Hf₂CN in R3̄m, P_C, x_P = 25% by GGA-PBEsol => density of states within about 0.4 eV of the Fermi level 0.248 states/eV per atom
PtNiZn₂ in Pmmm, (110) facet, film thickness 6.4 Å by GGA-PBEsol => work function 5.02 eV
TiP-type HfP in P63/mmc, neutral Hf vacancy, 32-atom cell, Hf-rich by r²SCAN => defect formation energy 3.20 eV
SnSSe in P3m1, Oᵢ⁰, 24-atom host supercell, chemical potentials taken from the elemental phases by MACE-MPA-0+D3(BJ) (machine-learned potential) => defect formation energy -0.65 eV
ScSi2NbTe8 in Cm, neutral Si vacancy (next to 1 Sc and 3 Te), 36-atom cell, from the pure elements by PET-OMat-S (machine-learned potential) => defect formation energy 0.42 eV
C38-type MnAlGe, (100) facet, film thickness 7.7 Å by PET-OMat-S (machine-learned potential) => surface energy 1.33 J/m2
Th₂Cu in I4/mcm, Cu_Th⁰, Th-rich limit, 24-atom supercell by r²SCAN => defect formation energy 1.90 eV
K₄Na₂Al₂As₃P in P1, V_Na⁰, 24-atom host supercell, chemical potentials taken from the elemental phases by PET-OMat-S (machine-learned potential) => defect formation energy 1.17 eV
ZrHf₃O₈ in Cmmm, (100) facet, film thickness 3.4 Å by r²SCAN => work function 5.90 eV
Y₂ScGaN₄ in R3m, (112̄0) facet, film thickness 4.9 Å by GGA-PBE => ionization energy 3.35 eV
Li₂SiO₃ in Cmc2₁, V_O⁰ (2-fold site), 36-atom supercell by r²SCAN => mean outward shift of the defect site's first shell of neighbours -0.197 Å, largest shift of a host atom 0.271 Å
BAs, Si_B in a sheet, 1 in every 16 substituted by GGA-PBE => substitution energy 0.90 eV
Zr₂Ti₂Te₃Se₅, two-dimensional (2D) nanosheet by GGA-PBE => calculated band gap 0.00 eV
antifluorite Mg₂Si, (111) facet, film thickness 14.6 Å by HSE06@PBE => ionization energy 3.52 eV
MgSn2O5 in Cmcm, (001) surface, 15.3 Å film by rigid-ion Morse (force field) => surface energy 2.00 J/m2
MgZnO₂ in Cm, V_O⁰ (next to 1 Mg and 3 Zn), +3% biaxial (112̄0) strain, 32-atom supercell, elemental reference states by DFT-LDA (remark: doubtful: it includes the strain energy of another functional's geometry) => defect formation energy 5.17 eV